Computed values

| Compound | System | Theory | Remark | Result |
|---|---|---|---|---|
| thermal MoSi2 ALD on the Si termination of hexagonal MoSi2(10-11) with Mo(PF3)6 in the first half-cycle and SiH3N(CH3)2 in the second | doses: 10 Pa for 2 s then 100 Pa for 10 s, with 5 s purges | a mean-field microkinetic model on rev-vdW-DF2 (worse than guessing on published processes) | this model missed its lab check; saturation is unsure, as dense layers rebuild the surface; no growth of MoSi2, with solid C favoured; that may be false, as this functional puts deposition too far uphill | net number of Mo atoms deposited per unit area per cycle at 300 °C 0.00 atoms/nm²; net number of Si atoms deposited per unit area per cycle at 300 °C 0.00 atoms/nm²; net number of Mo atoms deposited per unit area per cycle at 400 °C 0.00 atoms/nm²; net number of Si atoms deposited per unit area per cycle at 400 °C 0.00 atoms/nm² |
| thermal ALD of Mo on Mo(110) from Mo(C6H6)2, then CH3CH(CH3)OH | doses: 10 Pa for 2 s then 100 Pa for 10 s, with 5 s purges | a mean-field microkinetic model on RPBE//rev-vdW-DF2 (worse than guessing on published processes) | this model missed its lab check; the model has no sink for the precursor's carbon, so any that stays limits growth; no growth of Mo, with solid Mo2C favoured; that may be false, as this functional puts deposition too far uphill; not yet steady | net number of Mo atoms deposited per unit area per cycle at 200 °C 0.00 atoms/nm² |
| thermal ALD of Mo2N on Mo/N-terminated β-Mo2N(001) from Mo(N(CH3)2)4, then (CH3)3CNH2 | doses: 10 Pa for 2 s then 100 Pa for 10 s, with 5 s purges | a mean-field microkinetic model on optB88-vdW//rev-vdW-DF2 (worse than guessing on published processes) | this model missed its lab check; the model lacks some of a nitride's states, so a lack of growth may be false; the model has no sink for the precursor's carbon, so any that stays limits growth; saturation is unsure, as dense layers rebuild the surface; no growth of Mo2N, with solid C favoured; that may be false, as this functional puts deposition too far uphill | net number of Mo atoms deposited per unit area per cycle at 100 °C 0.00 atoms/nm²; net number of N atoms deposited per unit area per cycle at 100 °C 0.00 atoms/nm²; net number of Mo atoms deposited per unit area per cycle at 200 °C 0.00 atoms/nm²; net number of N atoms deposited per unit area per cycle at 200 °C 0.00 atoms/nm²; net number of Mo atoms deposited per unit area per cycle at 300 °C 0.00 atoms/nm²; net number of N atoms deposited per unit area per cycle at 300 °C 0.00 atoms/nm² |